Computed values

[r²SCAN+rVV10] CsLiMgS2 in #12, bromine-on-sulfur substitution (Br(S)) (5-fold site), 1 in 12 (remark: doubtful): substitution energy = 1.96 eV